Pd3Se4 in C2/m, (103) surface by DFT (LDA) -> surface energy γ 0.68 J/m2
epsilon1-Cu$_3$Ge in Pmmn, (101) surface by DFT-r2SCAN -> surface energy γ 1.11 J/m2
tetragonal Be$_3$P$_2$Se$_2$ in I4$_1$/amd, (101) surface by r²SCAN+rVV10 -> surface energy γ 0.96 J/m2
BaNi2P4 in Immm, (211) surface, no spin by DFT-r2SCAN -> surface energy γ 0.68 J/m2